DFT results

normal-density SiO2 continuous random network generated by bond switching, reaction Si-O + H2 → Si-H + H-O of one molecule with one Si-O bond, at the top of the reaction barrier for one typical 1.6 Å bond, first shell of attacked Si: 4 O, of departing O: 2 Si, starting angle at O 147° | r²SCAN+rVV10 (remark: the glass is a bond-switching model) | imaginary frequency (rest of the glass fixed) 876 cm⁻¹ | interatomic distance from the attacked Si center to the leaving-group O 1.81 Å | Si–H attack distance (target atom to the attacking atom of the molecule) 1.60 Å | distance between the attacking H of the molecule and the transferred H 1.18 Å | leaving O–transferred H separation 1.11 Å
amorphous SiCN:H dielectric whose H atomic fraction is 21% (represented by Si46N32C26H28), reaction Si-C + H2 → Si-H + H-C of one molecule with one Si-C bond, in the TS for one 2.09 Å bond picked for low TS energy, with 2 N and 2 C on the attacked Si and 1 H and 3 Si on the leaving C, whose other bonds make 101°, 111° and 129° with the reacting bond | r²SCAN+rVV10 (remark: the glass is a bond-switching model; other bonds change too) | imaginary frequency (rest of the glass fixed) 859 cm⁻¹ | interatomic distance from the attacked Si center to the leaving-group C 2.63 Å | Si–H attack distance (target atom to the attacking atom of the molecule) 1.76 Å | distance between the attacking H of the molecule and the transferred H 0.90 Å | leaving C–transferred H separation 1.67 Å
amorphous SrTiO3 network, reaction Sr-O + NH3 → Sr-NH2 + H-O of one molecule with one Sr-O bond, at one 2.79 Å bond picked as typical, with the attacked Sr bonded to 8 O, and the leaving O to 3 Ti and 2 Sr at angles of 75°, 83°, 88° and 161° to the bond, at the transition state | r²SCAN+rVV10 (remark: a learned potential made the glass; other bonds change too; the attacked bond doesn't fully break) | imaginary frequency (rest of the glass fixed) 687 cm⁻¹ | interatomic distance from the attacked Sr center to the leaving-group O 2.81 Å | distance between the attacked Sr and the N of the molecule 3.00 Å | distance between the N of the molecule and the transferred H 1.31 Å | leaving O–transferred H separation 1.17 Å